Al₂GaMoSc₂ [C2/m, no. 12], +3.6% shear strain between [010] and [100] | r2SCAN (remark: without LO-TO splitting) | ω_max(Γ): 431 cm⁻¹
Pt₃S₂Se₄ [P3m1, no. 156] | rVV10 | average volume per atom: 20.8 Å3/atom
Ag₂BrH₆IN₂ [Pm, no. 6] | r2SCAN | static relative permittivity: 7.1
Hg₂Se₃TeZn₂ [R3m, no. 160] | PET-OMAD-S (machine-learned potential) | E_f: -0.35 eV atom⁻¹
Mg6S5 [C2/m] | PBEsol | shear sound speed (polycrystalline): 4.317 km/s | θD^el: 539.0 K
WCo2Al3 [P4/mmm] | PBEsol | B0: 197 GPa
F₅K₂NaOTi [I4mm, no. 107] | PBEsol | average volume per atom: 14.4 Å3/atom
Fe₃Si₂W [P4/mmm, no. 123], +1.5% uniaxial strain along [100], other dimensions held | SevenNet-0 (machine-learned potential) | strain energy per atom: 2.621 meV/atom | longitudinal stress in uniaxial tension (+) or compression (−): 4.785 GPa
Al₄Au₄NbV₃ [C2/m, no. 12] | r2SCAN (remark: not the ground state) | crystallographic density Dx: 9.832 g cm⁻³ | mean NN distance: 2.629 Å | a: 13.67 Å | b-axis length: 4.427 Å | lattice parameter c: 7.692 Å | β (conventional cell): 124.0 deg
C₃Sn₂Zr [Imm2, no. 44] | PET-OMat-S (machine-learned potential) | GH: 51.14 GPa | E_Hill: 135.2 GPa | polycrystalline Poisson's ratio ν (Hill average): 0.322 | isotropic aggregate VP: 5.662 km/s | shear sound speed (polycrystalline): 2.904 km/s | θD^el: 379.3 K
C₂N₄V₃Zr₃ [P3m1, no. 156] | HSE06 | near-Fermi-level density of states (DOS, window half-width ≈ 0.4 eV): 0.342 states/eV per atom
MgZn3O4 [Cmmm], -0.8% uniaxial strain along [100] | r2SCAN | a: 5.972 Å | b-axis length: 8.549 Å | lattice parameter c: 3.017 Å | crystallographic density Dx: 6.133 g cm⁻³ | mean NN distance: 2.116 Å | shortest O nearest-neighbour distance: 2.103 Å
AgCuHgS₄Si [I-4, no. 82] | HSE06 (remark: doubtful) | mh* (harmonic average over directions): 0.501 m_e
Au₄LaPd [F-43m, no. 216] | LDA (VWN) | near-Fermi-level density of states (DOS, window half-width ≈ 0.2 eV): 0.558 states/eV per atom
Cd2Zn2SeS3 [C2] | HISS | theoretical direct gap Eg,dir: 2.865 eV | mh* (harmonic average over directions): 0.375 m_e
AgAlGe [F-43m, no. 216] | PBEsol | crystallographic density Dx: 6.026 g cm⁻³ | mean NN distance: 2.648 Å | a: 6.115 Å | mean bond length between the Ag site and its 4 nearest neighbours: 2.648 Å